Simulation summary

second transition state in the aqueous cleavage of the Si-O bond of SiF3-OSn(OH)3 (a cluster model of a silicate of Sn) by water, 3 further explicit waters, in pure water, associative path; at this point: H transfer | B3LYP-D4/C-PCM | Si–O(leaving group) distance: 1.619 Å | imaginary frequency magnitude: 652 cm⁻¹
fourth transition state in the aqueous cleavage of the Si-O bond of SiF3-OHf(OH)3 (a cluster model of a silicate of Hf) by F⁻, 3 further explicit waters, etchant at 1 mol/L, associative path; at this point: Si-O breaks | B3LYP-D4/C-PCM | Si–O(leaving group) distance: 2.910 Å | imaginary frequency magnitude: 77 cm⁻¹
second transition state in the aqueous cleavage of the Si-O bond of Si(OH)3-OPO(OH)2 (a cluster model of phosphosilicate glass) by HF with HCl, 3 further explicit waters, etchant at 1 mol/L, its parts already together, associative path; at this point: Si-O breaks | B3LYP-D4/C-PCM | Si–O(leaving group) distance: 2.269 Å | imaginary frequency magnitude: 150 cm⁻¹
third intermediate in the aqueous cleavage of the Si-O bond of Si(NH2)3-OSiH3 (a cluster model of silicon oxynitride) by F⁻ with NH4⁺, 3 further explicit waters, etchant at 1 mol/L, its parts already together, associative path; at this point: adduct | B3LYP-D4/C-PCM | Si–O(leaving group) distance: 1.748 Å | new Si–F bond length: 1.747 Å | bond angle between the newly attached and departing groups: 90 °
the first intermediate in the aqueous cleavage of the Si-O bond of Si(OH)3-OH by water (helped by H2SO4), 3 further explicit waters, etchant at 1 mol/L, its parts already together, associative path; at this point: adduct | B3LYP-D4/C-PCM | Si–O(leaving group) distance: 1.851 Å
intermediate in the aqueous cleavage of the Si-O bond of Si(CH2OH)(OH)2-OSiH3 (a cluster model of a low-k film or a silane's monolayer) by HF2⁻, 3 further explicit waters, etchant at 1 mol/L, associative path; at this point: adduct | B3LYP-D4/C-PCM | Si–O(leaving group) distance: 1.757 Å | new Si–F bond length: 1.757 Å | bond angle between the newly attached and departing groups: 180 °
the gas-phase reaction Si(OCH3)3(CH2CH2CH3) + cyclo[NHSiH2NHSiH2] → Si(OCH3)2(CH2CH2CH3)(NHSiH2NHSiH2OCH3), second reactant: a molecular model of a silazane ring of two Si; surface modeled: silicon nitride | ωB97X-D3(BJ) | reacting Si-O bond length in reactant 1: 1.64 Å | Mayer bond index for the Si-O bond that reacts in the first reactant: 1.21 | Si partial charge in the first reactant (Hirshfeld scheme): 0.51 e
second transition state in the aqueous cleavage of the Si-O bond of Si(OH)3-OH by acid hydrolysis with H3O⁺, 2 further explicit waters, etchant at 1 mol/L, associative path; at this point: Si-O breaks and H transfer | B3LYP-D4/C-PCM | Si–O(leaving group) distance: 2.089 Å | imaginary frequency magnitude: 444 cm⁻¹
second transition state in the aqueous cleavage of the Si-O bond of Si(OH)F2-OSi(OH)3 (a cluster model of SiO2) by HF with HCl, 3 further explicit waters, etchant at 1 mol/L, its parts already together, associative path; at this point: H transfer | B3LYP-D4/C-PCM | Si–O(leaving group) distance: 1.834 Å | imaginary frequency magnitude: 279 cm⁻¹
Int-2 in the acidic hydrolytic breaking of the silicon–oxygen bond of SiF3–OSi(OH)3 (cluster model for SiO2) with aqueous H3O⁺, 4 further explicit waters, etchant at 1 mol/L, associative path; at this point: adduct | B3LYP-D4/C-PCM | Si–O(leaving group) distance: 1.658 Å
first activated complex formed as H3PO4 splits the silicon–oxygen bond of Si(OH)2F-OSi(OH)3 (a cluster mimicking SiO2) in aqueous solution, 4 further explicit waters, etchant at 1 mol/L, associative path; at this point: Si-O forms and H transfer | B3LYP-D4/C-PCM | Si–O(leaving group) distance: 1.625 Å | imaginary frequency magnitude: 136 cm⁻¹ | length of the forming Si–O bond: 2.244 Å | bond angle between the attacking and departing groups: 83 °
the second transition state in the aqueous cleavage of the Si-O bond of Si(OH)3-OSiH3 (a cluster model of SiO2) by OH⁻, 6 further explicit waters, etchant at 1 mol/L, associative path; at this point: Si-O breaks | B3LYP-D4/C-PCM | Si–O(leaving group) distance: 2.268 Å | imaginary frequency magnitude: 198 cm⁻¹